potassium tantalum phosphide (KTaP2) (space group I-42d) was studied in vdW-DF2, where its cell volume per atom equals 32.2 Å^3/atom.

Within r2SCAN+D3(BJ), PdTaNbS4Se2 (space group Cm) is found to have a crystal density of 6.097 g/cm³, an average nearest-neighbor distance of 2.425 Å, a lattice parameter along the a axis of 12.15 Å, a lattice parameter b of 3.301 Å, a c-axis lattice parameter of 9.965 Å and an angle between the a and c axes of the conventional cell of 114.7 deg.

intermetallic Mg2CuGa3 (space group Pmm2) was studied in r2SCAN, where its E_form equals -0.13 eV atom⁻¹.

Br6F3Lu2Y (space group C2/m) (-0.5% uniaxial strain along [001]) was studied in optB88-vdW, where its cell volume per atom equals 27.5 Å^3/atom.

intermetallic YPd2AlGa2 (space group P-3m1) (on the lattice of YPd2ZnGa2) was studied in r2SCAN, where its room-temperature resistivity equals 31.5 μΩ-cm.

Within r2SCAN+D3(BJ), H2HfSSe (space group C2/m) is found to have a me* of 0.54 mₑ.

Within PET-MAD-S 1.6 (machine-learned potential), ClF2Na (space group P6_3/mmc) is found to have a cell volume per atom of 16.9 Å^3/atom.

Within SevenNet-l3i5+D3(BJ) (machine-learned potential), lithium gold oxide (LiAuO2) (space group C2/m) (remark: without LO-TO splitting) is found to have a highest Γ-point phonon frequency of 559 cm⁻¹.

rutile SnO2 (space group P42/mnm) (+2.4% shear strain between [001] and [110]) was studied in HISS, where its wavenumber of the lowest-lying optical phonon at the Brillouin zone centre (negative if imaginary) equals 139.5 cm⁻¹.

Within LDA, intermetallic Ti2TaAl5 (space group Pmmm) is found to have a density of electronic states g(E) within roughly 0.2 eV on either side of the Fermi level of 0.402 states/eV per atom.

Within HSE06, RuCo8 (space group I4/mmm) (remark: doubtful: the cell isn't fully relaxed) is found to have a magnetization M of 1.94 μ_B/atom.

Within HSE06, CuZrSe2 (space group P-3m1) (on the lattice of LiZrSe2) is found to have a calculated VBM–CBM gap of 0.00 eV.

intermetallic IrAg2CuAl4 (space group P3m1) was studied in r2SCAN, where its E_form equals -0.29 eV atom⁻¹.

Within WC, copper mercury lead sulfide (Cu2HgPbS4) (space group I-42m) (+2% biaxial strain in the (001) plane) is found to have a density of electronic states g(E) within roughly 0.2 eV on either side of the Fermi level of 0.293 states/eV per atom, a strain energy per atom of 2.927 meV atom⁻¹ and an average in-plane stress (tensile positive) of 1.036 GPa.

intermetallic Fe2Co3Sn (space group P-3m1) (on the lattice of Fe2Co3Ge) was studied in HSEsol, where its density of electronic states g(E) within roughly 0.2 eV on either side of the Fermi level equals 0.107 states/eV per atom, its spin polarization ratio near the Fermi energy equals 99.96 % and its maximum site-projected spin moment equals 3.298 μB.

Within r2SCAN, LaLiSTe (space group P3m1) is found to have a harmonic mean of the directional hole effective masses of 0.584 mₑ.

strontium lead fluoride (SrPb2F6) (space group Immm) was studied in PBEsol, where its static dielectric constant ε0 equals 19.9.

Within vdW-DF2, 2H-SiC (space group P63mc) (-4.5% uniaxial strain along [0001]) is found to have a strain energy per atom of 36.43 meV atom⁻¹ and a uniaxial stress σ (positive in tension) of -23.77 GPa.

Within rSCAN, ordered NiGa0.5Al0.5 (space group P4/mmm) is found to have a cell volume per atom of 11.8 Å^3/atom.

Within SevenNet-l3i5 (machine-learned potential), Re2S5SeTa (space group P3m1) (remark: doubtful: it includes the strain energy of another functional's geometry) is found to have an E_form of -0.50 eV atom⁻¹.

KIrO2 (space group P63/mmc) was studied in PBEsol, where its long-wavelength refractive index n∞ averaged over polarisation directions equals 2.506.

GaLaOSe2 (space group Aem2) was studied in r2SCAN, where its E_form equals -2.04 eV atom⁻¹.

aluminum selenide (AlSe) (space group R3m) was studied in r2SCAN+rVV10, where its cell volume per atom equals 25.0 Å^3/atom.

Within PET-MAD-S 1.6 (machine-learned potential), ordered Mo0.5W1.5Ta (space group Amm2) is found to have a bulk modulus K of 197 GPa.